DFT results

Crystal & System & Theory & Remark & Result \\
\hline
Mo native oxide, modeled as a-MoO3 with 4.1 OH/nm² & reaction Ru(chd)(CO)3 → Ru(chd)(CO)2* + CO (Ru(chd)(CO)3 = tricarbonyl(1,3-cyclohexadiene)ruthenium), simulation cell cross-section 1.46 nm² & rev-vdW-DF2//r²SCAN+rVV10 & r2SCAN+rVV10 missed its lab check on barriers; an electron probably moves on adsorption; from a constrained structure, not a true saddle; one patch of a glass that a learned potential made & reaction barrier from the adsorbed state 1.05 eV \\
InGaZnO4 (amorphous) & In atom (with a share of the trapped electrons; neighbours O at 2.18, 2.27, 2.35 and 2.41 Å; nearest metal Zn at 2.74 Å; 1.62 Å from the defect) at an O vacancy (charge 0; the missing O was bonded to 1 In and 3 Zn; nearest metals In at 1.6 Å, Zn at 1.8 Å, Zn at 2.2 Å, Zn at 2.6 Å and In at 3.2 Å) & r²SCAN ΔSCF & not checked against measurements; a learned potential made the glass & ΔE_B(In 3d) with respect to the pristine-film In average -0.40 eV \\
gas-phase reaction B(iBu)3 → BH(iBu)2 + Me2C=CH2 & - & transition-state theory on PBE0-D3(BJ)//ωB97M-V & not checked against measurements; the saddle lies below the separated products & decadic logarithm of k∞ in s⁻¹ at a temperature of 200 °C 0.3; decadic logarithm of k∞ in s⁻¹ at a temperature of 300 °C 2.5; decadic logarithm of k∞ in s⁻¹ at a temperature of 400 °C 4.1 \\
gaseous GeH2(CF3) & name: dihydrido(trifluoromethyl)germanium & ωB97X-D3(BJ) & - & stockholder (Hirshfeld) charge on Ge 0.25 e; Hirshfeld partial charge on each hydrogen atom -0.04 e; Hirshfeld (stockholder) charge of the trifluoromethyl moiety -0.17 e; net Hirshfeld spin population at the Ge site 0.81; Hirshfeld N_α − N_β for each H atom 0.05; Hirshfeld spin population on the CF3 ligand 0.09 \\
polar o-HfO2 with 6.25% of the cations replaced by Cd and 3.12% of the O sites left vacant as compensation & zero stress, single Hf30Cd2O62 SQS, single domain, axis 1 ∥ long axis, axis 3 ∥ P (fluorite reference) & DFT-LDA & not checked against measurements & elastic modulus C44 83 GPa; elastic modulus C55 86 GPa; elastic modulus C66 119 GPa \\
an isolated pair of neutral Mg and Fe atoms & lowest electronic state found, classical scattering by the repulsive part of the potential, by centre-of-mass energy & scalar-relativistic CCSD(T) & not checked against measurements; less sure, as one determinant describes the pair poorly & cross section for momentum transfer at an energy of 100 eV 2.86 Å²; cross section for momentum transfer at an energy of 300 eV 1.63 Å²; cross section for momentum transfer at an energy of 1000 eV 0.751 Å²; cross section for momentum transfer at an energy of 3000 eV 0.345 Å² \\
clean (0001) surface of ruthenium & reaction [C4H10O3P]H* + Hf(OtBu)4 → [C4H10O3P]Hf(OtBu)3* + tBuOH (Hf(OtBu)4 = tetrakis(tert-butoxo)hafnium) at a full inhibitor layer of butylphosphonic acid (bound by BuPO3H2 → PC4H10O3* + ½ H2; 5.7 per nm²), simulation cell cross-section 1.57 nm² & rev-vdW-DF2//r²SCAN+rVV10 & not checked against measurements; from a constrained structure, not a true saddle; its electronic state is in doubt; the reference layer relaxed to a lower form & transition-state energy referenced to the reactants at infinite separation 4.76 eV; reaction barrier from the adsorbed state 5.43 eV \\
amorphous In-Ga-Zn oxide (In:Ga:Zn = 1:4:1) & Ga atom (bonded to 4 O; 3.39 Å from the defect) at an O vacancy holding one H (charge -1; as H on metal; the missing O was bonded to 3 Ga; nearest metals Ga at 1.8 Å, Ga at 2.0 Å, Ga at 2.3 Å, In at 2.8 Å and Ga at 2.9 Å) & r2SCAN meta-GGA & such values missed their lab check; a learned potential made the glass; metals trap two of the electrons, and in HSE06 such forms are almost never as stable as charge +1; includes a lasting rearrangement of the glass & ⁷¹Ga NMR quadrupolar coupling parameter C_Q -23.4 MHz; asymmetry η_Q of the quadrupole coupling tensor 0.83 \\